Computed values

[r2SCAN+SOC] hexagonal Cu3Sn (P63/mmc, no. 194), Re on the Cu site, site fraction 1/18: density of states within about 0.4 eV of the Fermi level = 0.336 states/eV per atom
[DFT (PBEsol)] monoclinic Ge10Si5C (Pm, no. 6), neutral Si-on-C antisite, 64-atom supercell: density of states within about 0.4 eV of the Fermi level = 0.096 states/eV per atom
[MS-B86bl] hexagonal Sc3GeN2 (P63/mmc, no. 194), neutral Sc vacancy (6-fold site), 36-atom supercell: density of states within about 0.4 eV of the Fermi level = 0.171 states/eV per atom
[optB88-vdW] ZnPbTi4N2 (P-6m2), neutral Ti vacancy (site 1 of 2), 32-atom cell: density of states within about 0.4 eV of the Fermi level = 0.622 states/eV per atom
[HISS] hexagonal Ta2RuAl3 (P63/mmc, no. 194), neutral Ta-on-Ru antisite, 36-atom supercell: density of states within about 0.4 eV of the Fermi level = 0.464 states/eV per atom
[DFT (r2SCAN)] D019 Mn3Ga (P63/mmc, no. 194), Na on the Mn site, site fraction 1/18 (remark: not the ground state): density of states within about 0.4 eV of the Fermi level = 0.705 states/eV per atom, spin polarisation near the Fermi level = -48.68 %, net spin moment of the cell = 62.02 μB, largest spin moment on one atom = 3.822 μB
[DFT (PBEsol)] TiMo5Ir2 (P-4m2), neutral Mo vacancy (next to 2 Ti), 32-atom cell: density of states within about 0.4 eV of the Fermi level = 1.003 states/eV per atom
[r2SCAN+rVV10] B2 PdAl (Pm-3m), Sb substituting for Pd, 1 in 16: density of states within about 0.4 eV of the Fermi level = 0.268 states/eV per atom
[hybrid DFT (HSE06)] monoclinic W3MoGe2Si6 (C2/m, no. 12), As on the Si site (next to 3 Mo, 5 Si and 2 W), site fraction 1/18: density of states within about 0.4 eV of the Fermi level = 0.121 states/eV per atom
[hybrid DFT (HSE06)] hexagonal LaPtAs (P63/mmc, no. 194): density of states within about 0.4 eV of the Fermi level = 0.238 states/eV per atom
[HSE06+D3(BJ)] trigonal ZrTaSe4 (P-3m1, no. 164), Br on the Se site (next to 3 Ta), site fraction 1/16: density of states within about 0.4 eV of the Fermi level = 0.263 states/eV per atom
[r2SCAN+rVV10] trigonal TiNb3Co8 (P3m1, no. 156), Ta on the Nb site (next to 12 Co and 4 Nb), site fraction 1/9 (remark: doubtful): density of states within about 0.4 eV of the Fermi level = 1.211 states/eV per atom, spin polarisation near the Fermi level = -20.60 %, net spin moment of the cell = 36.09 μB, largest spin moment on one atom = 1.777 μB
[hybrid DFT (HSE06)] trigonal Pd2AuSe3 (P-3m1, no. 164), neutral Pd interstitial, 36-atom supercell: density of states within about 0.4 eV of the Fermi level = 0.243 states/eV per atom
[hybrid DFT (HSE06)] trigonal Ba3Nb2TiO9 (P-3m1, no. 164), neutral Ti-on-Nb antisite, 30-atom supercell: density of states within about 0.4 eV of the Fermi level = 0.209 states/eV per atom
[DFT (PBEsol)] tetragonal La2SbTe3 (P4/nmm, no. 129), P on the Te site (site 1 of 3), 16.7% P doping: density of states within about 0.4 eV of the Fermi level = 0.229 states/eV per atom
[HSEsol] triclinic ZrTi4VN6 (P1, no. 1), neutral vanadium-on-Ti antisite (site 4 of 4), 36-atom supercell: density of states within about 0.4 eV of the Fermi level = 0.283 states/eV per atom
[BEEF-vdW] rhombohedral Mg2RhAl3 (R-3m, no. 166), Ir on the Rh site, 25% Ir doping: density of states within about 0.4 eV of the Fermi level = 0.363 states/eV per atom
[DFT (PBEsol)] trigonal Ir2HgO6 (P-31m, no. 162): density of states within about 0.4 eV of the Fermi level = 0.709 states/eV per atom, largest spin moment on one atom = 0.001 μB, spin polarisation near the Fermi level = 0.02 %
[DFT (LDA)] ReB2-type WB2 (P63/mmc): density of states within about 0.4 eV of the Fermi level = 0.148 states/eV per atom
[TM] RhCuAl2 (Cmme): density of states within about 0.4 eV of the Fermi level = 0.119 states/eV per atom
[r2SCAN+D3(BJ)] 1T-NbTe2, Sn on the Te site, 12.5% Sn doping: density of states within about 0.4 eV of the Fermi level = 0.612 states/eV per atom
[MS0] trigonal HfZrS3Te (P-3m1, no. 164), neutral Zr vacancy, 36-atom supercell: density of states within about 0.4 eV of the Fermi level = 0.168 states/eV per atom
[r2SCAN+rVV10+SOC] monoclinic ScAg8Zn4 (C2/m, no. 12): density of states within about 0.4 eV of the Fermi level = 0.415 states/eV per atom
[BEEF-vdW] Heusler TiPd2Al, Hf on the Ti site, site fraction 1/8: density of states within about 0.4 eV of the Fermi level = 0.758 states/eV per atom
[hybrid DFT (HSE06)] cubic Ru4Cu3O12 (Im-3, no. 204): density of states within about 0.4 eV of the Fermi level = 0.241 states/eV per atom
[DFT (LDA)] Y2Ir4RhB4 (Fmmm), neutral Ir vacancy (site 2 of 2), 33-atom cell: density of states within about 0.4 eV of the Fermi level = 0.271 states/eV per atom
[vdW-DF-cx] NiRh3Al8 (Pm-3m): density of states within about 0.4 eV of the Fermi level = 0.452 states/eV per atom
[OFR2] orthorhombic InSb (Cmcm, no. 63), Co on the In site (site 1 of 2), 8.33% Co doping: density of states within about 0.4 eV of the Fermi level = 0.466 states/eV per atom
[r2SCAN+rVV10] hexagonal ZrTe (P-6m2, no. 187), Mn on the Zr site, site fraction 1/18: density of states within about 0.4 eV of the Fermi level = 0.302 states/eV per atom, spin polarisation near the Fermi level = 18.71 %, net spin moment of the cell = 3.802 μB, largest spin moment on one atom = 4.282 μB
[DFT (r2SCAN)] orthorhombic In3Te (Pnma, no. 62): density of states within about 0.4 eV of the Fermi level = 0.344 states/eV per atom
[DFT (PBEsol)] CaYS2 (P63/mmc), Zr substituting for Ca, 1 in 8 (remark: doubtful: the average over energy may be far from the value at the Fermi level itself, and can even change the other way): density of states within about 0.4 eV of the Fermi level = 0.352 states/eV per atom
[DFT (r2SCAN)] tetragonal Ti3Co5B2 (P4/mbm, no. 127): density of states within about 0.4 eV of the Fermi level = 0.597 states/eV per atom